{"formula": "Ge(110) surface with all other sites capped by H", "case": "band of the Si-H stretch of SiH bonded to two Cl and Ge (one mode per cell) at the reacting site after the step SiH2Cl2(g) → SiHCl2* + H* (at two bonded surface atoms (bare Ge and bare Ge)), 1.4 nm² cell", "xc": "PBEsol", "remark": "not checked against measurements; the product may have lower forms", "per-cell infrared absorption intensity for light polarized normal to the surface [km/mol]": 0.1}
{"formula": "elementary step *MoOCl4 → *MoCl4 + *O on tetragonal-phase MoSi2(110) with mixed Mo/Si termination", "xc": "rev-vdW-DF2", "remark": "this method missed its lab check; it probably has a faster way to split", "forward activation barrier from the adsorbed reactant [eV]": 0.72, "transition-state energy referenced to the vapor-phase reactant [eV]": -4.24}
{"formula": "reaction Nb(Cp)* → Nb(cyclo[CCHCHCHCH])* + H* on Si-terminated NbSi2(10-12) precovered with 15.6 Si per nm²", "case": "1.53 nm² cell", "xc": "RPBE//rev-vdW-DF2", "remark": "the surface itself rearranges; the layer rearranges into a lower form than its reference; an adsorbed state may be short-lived; the layer has a lower arrangement that the search missed; the saddle has no imaginary mode on a rigid slab; counts from the reactant's rearranged layer; the layer is metastable; the barrier may be too low, as DFT didn't follow the whole path; the saddle is mainly another motion than the bond's breaking", "forward activation barrier from the adsorbed reactant [eV]": 1.61}
{"formula": "bare AlN(10-10)", "case": "ordered monolayer of the thiol C6H6S (R-SH → RS* + H*, R = phenyl, H* on a surface anion), 3.24 molecules per nm², 1 per cell", "xc": "rev-vdW-DF2", "remark": "this kind of calculation missed its lab check; such changes were mostly too negative", "work function change upon coating (vacuum level shift, no band bending) [eV]": -0.46}
{"formula": "wurtzite GaN", "sg": "P63mc", "case": "Ta on Ga's site, charge +1, spin 1/2, about Cs symmetry, nucleus: Ta with 4 N at 1.98 to 2.05 Å, part of the defect and with the most spin", "xc": "PBEsol on HSE06 geometries", "remark": "transition-metal guests' couplings missed their lab check; much of the isotropic part may be the PAW potential's error; the PAW potential made test molecules' isotropic parts too large; the orbital term is left out, and may be large; the isotropic part lacks core polarization", "isotropic hyperfine coupling constant of ¹⁸¹Ta [MHz]": -125}
{"formula": "amorphous Ga2O3", "case": "Ga atom (bonded to 4 O; to 5 O without the defect; 2.50 Å from the defect) at interstitial H (charge -1; as a hydroxyl; nearest metals Ga at 2.3 Å, Ga at 2.3 Å, Ga at 2.4 Å, Ga at 2.5 Å and Ga at 2.9 Å)", "xc": "LAK on r²SCAN geometries", "remark": "such values missed their lab check; a learned potential made the glass; metals trap two of the electrons; includes a lasting rearrangement of the glass", "NQCC C_Q for Ga-71 [MHz]": 16.6}
{"formula": "a-Al2SiO5", "case": "reaction Si-O + H2 → Si-H + H-O of one molecule with one Si-O bond, at one 1.57 Å bond picked for a low transition state, with the attacked Si bonded to 4 O, and the leaving O to 1 Si and 1 Al at an angle of 121° to the bond", "xc": "PBE0-D3(BJ) on r²SCAN+rVV10 geometries", "remark": "the same calculation in r2SCAN+rVV10 missed its lab check on reaction energies; a learned potential made the glass; the search is unsure in glasses with a metal; the attacked bond doesn't fully break", "reaction energy relative to the gas-phase molecule and the pristine glass (negative = exothermic) [eV]": 0.87}
{"formula": "gaseous P(iPr)Cl2", "case": "name: dichloro(isopropyl)phosphine", "xc": "G0W0@ωB97X-D3(BJ)//ωB97X-D3(BJ)", "remark": "not checked against measurements", "ionization energy of occupied level 13, counted from the highest, degenerate levels grouped [eV]": 20.7, "ionization energy of occupied level 14, counted from the highest, degenerate levels grouped [eV]": 22.8, "ionization energy of occupied level 15, counted from the highest, degenerate levels grouped [eV]": 25.0, "ionization energy of occupied level 16, counted from the highest, degenerate levels grouped [eV]": 25.2, "ionization energy of occupied level 17, counted from the highest, degenerate levels grouped [eV]": 26.7}